{"formula": "wurtzite AlN", "sg": "P63mc", "case": "Ca on Al's site next to Li on Al's site, charge 0, spin 1/2, about C1 symmetry, nucleus: Li with 4 N at 1.87 to 2.04 Å, part of the defect, 2.04 Å from the atom with the most spin", "xc": "HSE06 hybrid DFT", "⁷Li principal hyperfine coupling constant of smallest magnitude [MHz]": -1.02, "intermediate-magnitude principal value of the ⁷Li hyperfine tensor [MHz]": -3.98, "largest-magnitude principal component of the ⁷Li HFC tensor [MHz]": -9.72}